DFT results

TiMoCoSi2 (Imm2) by DFT (r2SCAN) → calculated band gap Eg 0.00 eV
Ca3Al3TaSi2O14 (P321) by hybrid DFT (HSE06) → formation energy per atom -3.15 eV atom⁻¹
Lu2MnMo2O12 (Pbcn), (100) surface, slab: large by the study of adsorption in HSE06+D4 (starting from r2SCAN's structures) → F adsorption energy (HSE06+D4) 1.71 eV
Mn2C (P-31m), (11-21) surface by DFT (r2SCAN) → vacuum work function 4.35 eV
Na3Ba4AgTe3SeF4 (Cm) by hybrid DFT (HSE06) → calculated band gap Eg 3.07 eV
AgAu3Sc4O8 (Pmma) by hybrid DFT (HSE06) → magnetization M 0.00 μB/atom
K18Ni10Sn11O40 (P1), Vac_Sn^{0} defect, in the tin-rich limit by r2SCAN+U → E_form 1.02 eV
TlAgSi2O6 (C2/c) by hybrid DFT (HSE06) → calculated direct gap Eg^dir 2.50 eV, calculated E_gap with SO coupling 2.38 eV
K3Na2In4I9 (I4/mmm) by HSE06 with spin-orbit coupling → calculated band gap Eg 1.81 eV
TiCoRh2 (P4/mmm), Vac_Ti^{0} defect by DFT (r2SCAN) → net moment change per monovacancy (ΔM_vac) 1.9 Bohr magnetons
Ga2Al7 (Immm) by DFT (r2SCAN) → compression modulus 85 GPa
Rb2K2Bi2Si2O7(CO3)2 (C2) by DFT (r2SCAN) → cell volume per atom 15.2 A^3/atom
SrMn4(PO4)6 (C2) by r2SCAN+U → magnetization M 0.00 μB/atom
Bi2Pd5Te6Br2 (P-3m1) by r2SCAN+rVV10 → shear elastic modulus 13 GPa, E-modulus 35 GPa
Ir3Pt19Cu2Si12 (P-42m) by DFT (r2SCAN) → mass per unit volume 14.45 g/cm3
Mn7Ge3O20 (Cm) by DFT (r2SCAN) → compression modulus 117 GPa